SnPt2Gd (space group P63/mmc)
functional: r2SCAN
heat of formation: -1.03 eV/atom

Ga35BN36 (space group P3m1)
functional: r2SCANh
magnetic moment per atom: 0.00 μB/atom

CsYZnTe3 (space group Cmcm)
functional: r2SCAN+rVV10
minimum site-exchange energy of two unlike atoms: 1.93 eV

NiAs-type magnesium polonide
functional: r2SCAN+rVV10
heat of formation: -0.72 eV/atom

MgZn2-type Al2Hf, (10-10) surface plane
functional: r2SCAN
surface energy per unit area: 1.84 J/m²

MnCo10B3 (space group Fm-3m), interstitial O
functional: r2SCAN
binding energy (BE) of one additional O atom: 0.87 eV
excess volume of the cell with one added O atom over the pristine cell: 8.3 Å³
change in the cell's net magnetic moment due to a single oxygen interstitial: -0.27 Bohr magnetons

perovskite KTO
functional: a fit to the RPA's screening (on r2SCAN's bands)
range-separation parameter of the model dielectric function: 1.40 Å⁻¹

BaGa2As2 (space group P2/m)
functional: r2SCAN+rVV10
Wulff-shape surface energy Σγ_hkl A_hkl/ΣA_hkl: 0.56 J/m²
Wulff area ratio A_{hkl}/A_total for the dominant form: 65 %
degree of flatness of the equilibrium particle shape: 1.13
equilibrium crystal shape (ECS) elongation: 1.11
degree of sphericity of the equilibrium crystal habit: 0.818
ΔE_f (5 nm particle): -0.658 eV/atom

CrNi2Te3 (space group P63/mmc)
functional: r2SCAN+rVV10
max. atomic moment: 3.48 Bohr magnetons
μ_0M: 0.00 T
magnitude of the spin polarization at the Fermi level: 0.00 %
energy gain of the FM state over the most stable alternative spin configuration: -34 meV per magnetic atom

Ru4TaSc3 (space group I4/mmm), (213) surface plane
functional: r2SCAN
workfunction: 3.60 eV

Ti2Ga2Mg2O9 (space group P-3c1), spin polarization neglected
functional: r2SCAN+U
density ρ: 4.70 g/cm3

spinel MgY2Se4
functional: r2SCAN
bulk modulus B: 56 GPa

quaternary Heusler AlCoFeTi
functional: r2SCAN+rVV10
atomic volume: 11.9 Å³/atom

ZnCu2SiTe3S (space group P1)
functional: HSE06
magnetic moment per atom: 0.00 μB/atom

LuAG (LuAG)
functional: r2SCAN
magnetic moment per atom: 0.00 μB/atom

ZrS5 (space group Cmcm)
functional: r2SCAN+D4
atomic volume: 22.6 Å³/atom

Sr3Ge2Se7 (space group P21/c)
functional: HSE06
theoretical smallest direct band-gap energy E_g,dir: 2.68 eV
theoretical SOC-corrected band gap: 2.44 eV

SnGe4O9 (space group C2)
functional: G0W0 with the Bethe-Salpeter equation (from r2SCAN)
lowest G₀W₀-BSE excitation energy at Q = 0: 5.02 eV
theoretical exciton binding energy E_b accounted for in the optical band gap: 0.81 eV

In4La (space group Imma)
functional: r2SCAN+rVV10
density ρ: 7.58 g/cm3
E_compound − E_competing phases: 2 meV/atom
cohesion energy: 3.45 eV/atom
N(E_F): 0.42 per eV per atom

AlLa3Te6 (space group Cmc21)
functional: r2SCAN
atomic volume: 36.5 Å³/atom

AgCu4Tm (space group F-43m), neutral copper vacancy
functional: r2SCAN
remark: 4f moments left out
total magnetic moment change ΔM upon vacancy formation: 0.00 Bohr magnetons

PdCuTe4 (space group P2/m), (011) surface plane
functional: r2SCAN+rVV10
remark: perhaps lowered by a distortion
surface energy per unit area: 0.49 J/m²

Sb3O4F (space group P21/c)
functional: r2SCAN+rVV10
heat of formation: -1.56 eV/atom

UAl2Ge (space group P4/mmm)
functional: r2SCAN
density ρ: 7.89 g/cm3
E_compound − E_competing phases: -6 meV/atom
cohesion energy: 4.46 eV/atom
N(E_F): 0.60 per eV per atom

Bi2AlIn (space group I-42d)
functional: r2SCAN+rVV10
bulk modulus B: 42 GPa

CoMoTi4 (space group Cmmm)
functional: PBEsol
heat of formation: -0.16 eV/atom

TiV4W (space group C2/m), (001) surface
functional: r2SCAN
surface energy per unit area: 2.57 J/m²

Cu6Th5 (space group Cmmm), (131) surface plane
functional: r2SCAN
workfunction: 3.43 eV

Bi2Ni2CoS2 (space group C2/m)
functional: r2SCAN
remark: with spin-orbit coupling
E_compound − E_competing phases: 56 meV/atom

CaPtCu4 (space group P-6m2)
functional: r2SCAN
heat of formation: -0.32 eV/atom

DyKTe2 (space group R-3m)
functional: optB86b-vdW
atomic volume: 34.8 Å³/atom

CdTiO3 (space group Pna21), (010) surface
functional: r2SCAN
ionization energy: 6.71 eV